First-principles data

compound; theory; lattice relaxation energy for the first electron [eV]; photoionization energy of the first trapped electron [eV]; binding energy [eV]
threefold-coordinated oxygen vacancy adjacent to Sc in HfO2 at Δμ(O) = −2.8 eV; VASP (HSE06 single points, Freysoldt); 1.19; 2.94; 0.917